Formula; Case; Theory; Remark; Result
θ-Al2O3; Fe_i diffusion, path: the lowest for long-range travel along one line, charge +3; HSE06; "a rival form or path lies close; not checked against measurements"; migration volume ΔV_m = ∂E_m/∂P -1.3 Å^3
otherwise H-covered Si(110); reaction SiH3CH3(g) → SiH2CH3* + H* (dissociative adsorption) at two top atoms that face each other across a trough (bare Si and bare Si), 1.25 nm² cell; transition-state theory on HSE06-D3(BJ)//r²SCAN+rVV10; r2SCAN+rVV10 missed its lab check on barriers; "log10(k/s⁻¹) from the adsorbed state at 800 °C 12.1; log10(k/s⁻¹) from the adsorbed state at 1000 °C 12.2"